Calculated properties

formula, system, functional, result
EtNH2 adsorbed on bare TiN(100), "adsorbed as the whole molecule, 0.86 per square nanometre", r²SCAN+rVV10, shortest bond length between an N atom of the adsorbate and an Ti atom of the surface 2.28 angstrom
"aniline adsorbed on chlorinated rutile TiO2(110), with 2.6 terminal Cl and 2.6 bridging Cl per nm²", "adsorbed as the whole molecule, 0.87 per square nanometre", r²SCAN+rVV10, shortest bond length between an N atom of the adsorbate and an Ti atom of the surface 2.23 angstrom; d_min(H···Cl) for N-H···Cl hydrogen bonds donated by the adsorbate 2.19 angstrom; largest change in C–N bond distance upon adsorption 0.044 angstrom; largest change in N–H bond distance upon adsorption 0.018 angstrom